Compound	Space group	System	Method	Result
Al1 Co2 Cu1	Fm3̄m	at the lattice parameters of Rh₂CuAl	HSEsol	total magnetic moment per atom 0.87 μB per atom
Al1 Cu3 Ga2 O6	C2/m	-	HSE06	computed energy gap 2.80 eV